Computed values

With GGA-PBEsol, we obtain for the band of the symmetric Si-C stretch of CH3 bonded to Si (mixed with the symmetric Si-O stretch of O bonded to two Si; one mode per cell) at the reacting site before the step O-SiMe3* + HfCl4 → O-HfCl3* + SiMe3Cl (earlier: SiMe3(NMe2) binds at O-H and loses NMe2 as HNMe2) on α-cristobalite SiO2(101) with a single-silanol density of 4.9 nm⁻² (1.6 nm² surface cell) (remark: such values missed their lab check in r2SCAN+rVV10; less sure, as it couples to atoms that were held) a harmonic wavenumber of 586 cm-1.